Simulation summary

Crystal, System, Functional, Remark, ¹⁷O quadrupolar coupling constant C_Q [MHz]
low-density a-InGaZnO₄ model with ρ = 5.24 g·cm⁻³, "O atom (bonded to 1 In, 1 Ga and 1 Zn; 2.51 Å from the defect) at interstitial H (charge -1; as a hydroxyl; nearest metals Ga at 2.6 Å, In at 2.7 Å, In at 2.7 Å, In at 2.9 Å and Zn at 3.0 Å)", HSE06 on r²SCAN geometries, "such values missed their lab check; a learned potential made the glass; metals trap two of the electrons, and in HSE06 such forms are almost never as stable as charge +1; includes a lasting rearrangement of the glass", 4.52